{"compound": "CsNa2Au3S3", "space_group": "Pmma", "method": "r²SCAN+rVV10", "magnetic moment [μB/atom]": 0.00}
{"compound": "YbIn2S4", "space_group": "#66", "method": "r2SCAN meta-GGA", "magnetic moment [μB/atom]": 0.00}